Computed values

formula  space group  functional  remark  magnetic moment per atom [μ_B/atom]
NbGe2  Cmcm  DFT (r2SCAN)  -  0.00
Sc3AsO6  R-3  r2SCAN+rVV10  -  0.00
SiB2P2  I41md  DFT (r2SCAN)  -  0.00
Ir2FeGa  P42/mmc  DFT (r2SCAN)  -  0.56
InNbTe3  P-1  r2SCAN+rVV10  the magnetic order is undecided  0.00
MgSi5  P31m  DFT (PBEsol)  -  0.00
BaMn3FeF11  C2  DFT (r2SCAN)  -  0.00
ScTi4P5  C2/c  r2SCAN+rVV10  -  0.00
BiSnGeO5  C2/c  r2SCAN+rVV10  -  0.00
Lu2NiO5  P42/mbc  r2SCAN+U  -  0.00
Sr2Fe3O6Se  I-42m  hybrid DFT (HSE06)  -  0.00
V2FeIr  Pmmm  DFT (r2SCAN)  the magnetic order is undecided  0.76
Zr3N  P-31m  DFT (r2SCAN)  -  0.00
magnesium germanium arsenide  P41212  r2SCAN+rVV10  -  0.00
Li2Ba4TiTcO6F6  I4/mmm  r2SCAN+rVV10  -  0.00
AlTiS3  P63/mmc  r2SCAN+rVV10  the magnetic order is undecided  0.00